| compound | symmetry | system | theory | remark | spring constant for stretching between lanthanum and the closest carbon atom [eV/Å²] | bond-stretching force constant between lanthanum and each of its 2nd to 4th closest carbon atoms [eV/Å²] |
|---|---|---|---|---|---|---|
| 3C-CSi | F-43m, cubic | La on the Si site, electrically neutral, paramagnetic with 1 unpaired e⁻ | DFT-PBEsol | from a small supercell, whose images affect the defect strongly; sensitive to a small gap between the defect's levels | 8.4 | 10.3 |